DFT (r2SCAN) predicts that Zr2MnZn (P4/mmm) has a width of hyperbolic range of 0.00 eV and a mean interband ε2 from 800 to 2500 nm of 38.

DFT (r2SCAN) predicts that IrPt$_5$Zn$_6$ (P2/m, #10) has a width of hyperbolic range of 0.00 eV and a mean interband ε2 from 800 to 2500 nm of 19.

DFT (r2SCAN) predicts that Pd$_8$Pt$_2$Te (C2/m, #12) has a width of hyperbolic range of 0.00 eV and a mean interband ε2 from 800 to 2500 nm of 67.

DFT (r2SCAN) predicts that Co$_3$As (Cmcm, #63) has a width of hyperbolic range of 0.00 eV and a mean interband ε2 from 800 to 2500 nm of 45.

DFT (r2SCAN) gives Ca$_2$Au$_7$Sn$_2$ (C2/m, #12) a width of hyperbolic range of 0.00 eV and a mean interband ε2 from 800 to 2500 nm of 42.

DFT (r2SCAN) predicts that V$_2$MnCo$_9$ (P4/mmm, #123) has a width of hyperbolic range of 0.00 eV and a mean interband ε2 from 800 to 2500 nm of 58.

DFT (r2SCAN) predicts that Ba$_2$Ni$_5$Sn$_4$ (C2/m, #12) has a width of hyperbolic range of 0.00 eV and a mean interband ε2 from 800 to 2500 nm of 26.

DFT (r2SCAN) predicts that TiNbCu (P4/nmm) has a width of hyperbolic range of 0.00 eV and a mean interband ε2 from 800 to 2500 nm of 38.

DFT (r2SCAN) predicts that CaNi2CuGa4 (R-3m) has a width of hyperbolic range of 0.00 eV and a mean interband ε2 from 800 to 2500 nm of 25.

DFT (r2SCAN) gives CuCoTe$_4$ (C2/m, #12) a width of hyperbolic range of 0.00 eV and a mean interband ε2 from 800 to 2500 nm of 41.

DFT (r2SCAN) predicts that BaPd$_4$Ga$_8$ (I4/mmm, #139) has a width of hyperbolic range of 0.00 eV and a mean interband ε2 from 800 to 2500 nm of 46.

DFT (r2SCAN) predicts that Rh$_5$Te$_8$ (P$\bar{3}$m1, #164) has a width of hyperbolic range of 0.00 eV and a mean interband ε2 from 800 to 2500 nm of 33.

DFT (r2SCAN) predicts that Ca$_2$Ni$_3$PdGe$_4$ (P$\bar{4}$m2, #115) has a width of hyperbolic range of 0.00 eV and a mean interband ε2 from 800 to 2500 nm of 42.

DFT (r2SCAN) predicts that SrMg$_2$Si (P4/nmm, #129) has a width of hyperbolic range of 0.18 eV and a mean interband ε2 from 800 to 2500 nm of 14.

DFT (r2SCAN) predicts that Y$_5$RuCu$_4$ (P4/mmm, #123) has a width of hyperbolic range of 0.00 eV and a mean interband ε2 from 800 to 2500 nm of 30.

DFT (r2SCAN) gives Ca$_2$YPt$_4$Ga$_3$ (P$\bar{4}$m2, #115) a width of hyperbolic range of 0.00 eV and a mean interband ε2 from 800 to 2500 nm of 41.